DFT results

We ran DFT-r2SCAN on Ag2Sr in P6/mmm and found that its bulk modulus is 42 GPa.